| compound | system | theory | shortest Zr-N bond length between adsorbate and surface [Å] | closest H···Cl hydrogen-bonding contact, surface N-H as donor [Å] | largest Δd(Zr-Cl) on adsorption [Å] |
|---|---|---|---|---|---|
| ZrCl4 adsorbed on β-Si3N4(10-10) with 4.5 NH2 and 4.5 NH per nm² | coverage 0.76 per nm², intact | r²SCAN+rVV10 | 2.33 | 2.39 | 0.154 |